When interstitial tungsten (W_{i}) in Al2AsSb [P-4m2, no. 115] (alloy with an ordered atomic arrangement) is calculated with r2SCAN+rVV10, the QTAIM charge of the W atom with the defect in the +2 charge state is 0.00 e, the QTAIM charge of the W atom with the defect in the +1 charge state is -0.31 e and the QTAIM charge of the W atom with the defect in the 0 charge state is -0.65 e.